Simulation summary

We ran LAK on r2SCAN geometries on an O atom (bonded to 2 In and 1 Ga; to 2 In, 1 Ga and 1 Zn without the defect; 2.03 Å from the defect) at an O vacancy (charge +2; the missing O was bonded to 3 In and 1 Ga; nearest metals Ga at 2.2 Å, In at 2.2 Å, In at 2.3 Å, In at 2.6 Å and Ga at 3.4 Å) in InGaZnO4 in the amorphous phase (remark: such values missed their lab check; a learned potential made the glass) and found that its quadrupole coupling C_Q of ¹⁷O is 5.89 MHz.